Crystal, Symmetry, System, Theory, Volume per atom [Å³ per atom]
GaAl2B3N6, "Cm, monoclinic", +3% uniaxial strain along [100], DFT (PBEsol), 8.4